Compound; Symmetry; Case; Functional; Result
tetragonal Hf₅Te₄; #87; (110) facet, 15.0 Å thick; GGA-PBEsol; D(E) averaged from about 0.2 eV below to about 0.2 eV above EF 0.530 states/eV per atom
tetragonal BaPd₂GeAs; #139; (100) facet, 8.8 Å thick; HSE; D(E) averaged from about 0.2 eV below to about 0.2 eV above EF 0.347 states/eV per atom
AlB2-type CrB₂; -; (10-11) facet, 3.9 Å thick; TM; "D(E) averaged from about 0.2 eV below to about 0.2 eV above EF 0.404 states/eV per atom; electron spin polarization in an energy window around EF 2.14 %; largest atomic spin magnetic moment 0.873 μ_B"
monoclinic Y₆BiSe₅; #12; (010) facet, 6.1 Å thick; r²SCAN; D(E) averaged from about 0.2 eV below to about 0.2 eV above EF 0.641 states/eV per atom